DFT-r2SCAN gives Sr-Zr co-doped wurtzite GaN with 4.17% Sr and 4.17% Zr on the cation sites (zero stress, single Ga44Sr2Zr2N48 SQS, homogeneous polarization switching via the nonpolar h-BN-like phase) (remark: not checked against measurements) a barrier height for polarization switching of 434.2 meV per formula unit, a reaction energy of polarization switching, E_final − E_initial, without dopant rearrangement of 6.7 meV per formula unit and a Ps along c (ΔP/2) of 128.0 μC cm⁻².
HSE06 on r²SCAN+rVV10 geometries predicts that ZnS (wurtzite), Ca content 25% of cation sites (zero stress, single Zn36Ca12S48 SQS, lowest-energy unconstrained switching path found, 48 f.u. reversed) (remark: not checked against measurements) has a barrier height for polarization switching of 52.2 meV per formula unit.
HSE06 on r²SCAN+rVV10 geometries predicts that Ca-Nb co-doped wurtzite GaN with 8.33% Ca and 4.17% Nb on the cation sites (zero stress, single Ga42Ca4Nb2N48 SQS, homogeneous polarization switching via the nonpolar h-BN-like phase) (remark: not checked against measurements) has a barrier height for polarization switching of 378.4 meV per formula unit.
HSE06 on r²SCAN+rVV10 geometries predicts that HfO2 (Pca2₁) doped with Sn at 6.25% of the cation sublattice ((111) layer under equibiaxial strain of 0%, one Hf30Sn2O64 special quasi-random cell, domain-wall-free switching with interchange of spacer and polar sublayers) (remark: not checked against measurements; may be too low, as this method's own top may lie elsewhere) has a barrier height for polarization switching of 37.0 meV per formula unit.
DFT-PBEsol predicts that yttrium-doped HfO2 in the polar Pca2_1 phase, Y on 6.25% of cation sites with compensating V_O on 1.56% of O sites ((001) layer under equibiaxial strain of -2%, one Hf30Y2O63 special quasi-random cell, domain-wall-free switching with interchange of spacer and polar sublayers) (remark: not checked against measurements) has a barrier height for polarization switching of 63.8 meV per formula unit, a reaction energy of polarization switching, E_final − E_initial, without dopant rearrangement of 22.8 meV per formula unit and a Ps along c (ΔP/2) of 54.7 μC cm⁻².
HSE06 on r²SCAN+rVV10 geometries gives wurtzite AlN with Mg on 4.17% of the cation sites and Ge on 4.17% of the cation sites (stress-free, one quasi-random Al44Mg2Ge2N48 cell, uniform polarization reversal through the layered hexagonal structure) (remark: not checked against measurements) a barrier height for polarization switching of 231.9 meV per formula unit.
DFT-PBEsol gives Mg-Si co-doped wurtzite GaN with 8.33% Mg and 8.33% Si on the cation sites ((0001) film, biaxial strain ε = -2%, one Ga40Mg4Si4N48 quasirandom cell, lowest-lying unconstrained +P to −P path found, 48 f.u.) (remark: not checked against measurements) a barrier height for polarization switching of 108.1 meV per formula unit.
HSE06 on r²SCAN+rVV10 geometries predicts that polar orthorhombic (Pca21) ZrO2 with N on 3.12% of the anion sites and F on 3.12% of the anion sites (mechanically free, Zr32O60N2F2 cell, homogeneous polarization reversal along the pathway through the tetragonal polymorph) (remark: not checked against measurements) has a barrier height for polarization switching of 46.1 meV per formula unit.
DFT-PBEsol gives wurtzite-type Al0.75Sc0.25N containing Hf at 6.25% of cation sites and charge-balancing cation vacancies at 2.08% of cation sites ((0001) film, biaxial strain ε = -2%, one Al32Sc12Hf3N48 quasirandom cell, lowest-lying unconstrained +P to −P path found, 48 f.u.) (remark: not checked against measurements) a barrier height for polarization switching of 67.5 meV per formula unit.
HSE06 on r²SCAN+rVV10 geometries predicts that Zn-Sn co-doped wurtzite AlN with 8.33% Zn and 8.33% Sn on the cation sites (zero stress, single Al40Zn4Sn4N48 SQS, lowest-energy unconstrained switching path found, 48 f.u. reversed) (remark: not checked against measurements) has a barrier height for polarization switching of 89.6 meV per formula unit.
r²SCAN+rVV10 gives Zn-Mo co-doped wurtzite GaN with 25% Zn and 8.33% Mo on the cation sites (zero stress, single Ga32Zn12Mo4N48 SQS, lowest-energy unconstrained switching path found, 48 f.u. reversed) (remark: not checked against measurements; an electronic state is unsure; a structure has almost no gap, so the k-mesh may be too coarse) a barrier height for polarization switching of 100.5 meV per formula unit.
r²SCAN+rVV10 gives polar orthorhombic (Pca21) ZrO2 with uncompensated vacancies on 3.12% of the O sites ((111) film at -2% biaxial strain, Zr32O62 cell, uniform polarization reversal with the polar and spacer layers swapping roles) (remark: not checked against measurements) a barrier height for polarization switching of 36.7 meV per formula unit, a reaction energy of polarization switching, E_final − E_initial, without dopant rearrangement of 14.1 meV per formula unit, a Ps along c (ΔP/2) of 59.9 μC cm⁻² and a Ps (⊥ film plane) of 35.8 μC cm⁻².
HSE06 on r²SCAN+rVV10 geometries predicts that Mg-Si co-doped wurtzite AlN with 8.33% Mg and 8.33% Si on the cation sites ((0001) film, biaxial strain ε = 0%, one Al40Mg4Si4N48 quasirandom cell, lowest-lying unconstrained +P to −P path found, 48 f.u.) (remark: not checked against measurements) has a barrier height for polarization switching of 80.1 meV per formula unit.
DFT-r2SCAN gives polar orthorhombic (Pca21) HfO2 with La on 3.12% of the cation sites and P on 3.12% of the cation sites (zero stress, single Hf30LaPO64 SQS, lowest-energy unconstrained switching path found, 32 f.u. reversed) (remark: not checked against measurements) a barrier height for polarization switching of 29.1 meV per formula unit.
r²SCAN+rVV10 gives barium-doped ZrO2 in the polar Pca2_1 phase, Ba on 6.25% of cation sites with compensating V_O on 3.12% of O sites (ε = 0% (biaxial), (001) film, Zr30Ba2O62 SQS supercell, uniform P reversal, oxygen moving across the cation planes via a Pbcm structure) (remark: not checked against measurements) a barrier height for polarization switching of 115.5 meV per formula unit, a reaction energy of polarization switching, E_final − E_initial, without dopant rearrangement of 0.1 meV per formula unit and a Ps along c (ΔP/2) of 59.7 μC cm⁻².
DFT (LDA) gives polar orthorhombic (Pca21) Hf0.5Zr0.5O2 with Ca on 6.25% of the cation sites and Ta on 12.5% of the cation sites (zero stress, single Hf13Zr13Ta4Ca2O64 SQS, lowest-energy unconstrained switching path found, 32 f.u. reversed) (remark: not checked against measurements) a barrier height for polarization switching of 32.9 meV per formula unit.